Calculated properties

compound & symmetry & case & method & remark & surface formation energy [J/m²] \\
\hline
MnSeO3 & Pnma & (100) surface, 9.0 Å film & r²SCAN & not the ground state & 0.57 \\